crystal, space group, system, method, calculated band gap [eV]
Al₄RhY₂Ge₂, I4/mmm, "(100) surface, 6.2-Å-thick slab", PBEsol, 0.00
RhNbO4, P2/c, "(001) surface, 10.2 Å film", HISS, 2.84
PdNiP, P4/nmm, "(100) surface, 14.3 Å film", r2SCAN, 0.00
Au₄Ta₂Nb₃Zr, Amm2, -, HSE06, 0.00
EuPd3, Pm-3m, "(111) surface, 9.5 Å film", HSEsol, 0.00
InGaN2, -, "(100) film, about 8 Å thick ({11-20} on the underlying hexagonal axes), with Al for the outermost In", HISS, 2.81
Ag₂Au₂La, I4/mmm, "(101) surface, 11.5-Å-thick slab", r2SCAN+SOC, 0.00
ordered Hg₀.₅Zn₀.₅O, I4̄2d, "(110) surface, 7.0-Å-thick slab", HSE06, 2.69